Simulation summary

formula, space group, case, method, result
TaZnAl2, "I4/mmm, No. 139", -, PBEsol, bulk modulus K 140 GPa
Fe5Co3Ni6, "Cm, No. 8", -, r2SCAN, net magnetization 1.63 μB/atom
TiRu2Ni, P4/mmm, -, LDA, softest optical mode frequency at q = 0 (negative if unstable) 146.1 cm⁻¹
MoTlOCl4, C2, "+3% uniaxial strain along [001], other dimensions held", r2SCAN, largest on-site spin moment 0.855 Bohr magnetons